orthorhombic Cu3SiS4 in Pmn21, orthorhombic by DFT-r2SCAN -> Fermi-level density of states 0.63 per eV per atom
tetragonal Pd15InSn4 in P4/mmm, tetragonal by DFT-r2SCAN -> Fermi-level density of states 0.46 per eV per atom
BiSc3N2 in P63/mmc by DFT-r2SCAN -> Fermi-level density of states 0.39 per eV per atom
Li2NpZr2S6 in C2/m by DFT-r2SCAN -> Fermi-level density of states 0.34 per eV per atom
orthorhombic VMo2B4 in Immm, orthorhombic by DFT-r2SCAN -> Fermi-level density of states 0.34 per eV per atom
rhombohedral Cr3Mn3Ni16Si7 in R3m, rhombohedral by DFT-r2SCAN -> Fermi-level density of states 0.57 per eV per atom
Y3Mg3Pd2Cu in P-62m by DFT-r2SCAN -> Fermi-level density of states 0.77 per eV per atom
tetragonal La2PdGa10 in I4/mmm, tetragonal by DFT-r2SCAN -> Fermi-level density of states 0.24 per eV per atom
ReOF3 in P42/mnm by r2SCAN+rVV10 -> Fermi-level density of states 0.25 per eV per atom
tetragonal Pd12GaSn3 in P4/mmm, tetragonal by DFT-r2SCAN -> Fermi-level density of states 0.59 per eV per atom
tetragonal PrRu4B4 in I41/acd, tetragonal by DFT-r2SCAN -> Fermi-level density of states 0.76 per eV per atom
tetragonal Ti2V2Pd in I4/mmm, tetragonal by DFT-r2SCAN -> Fermi-level density of states 0.89 per eV per atom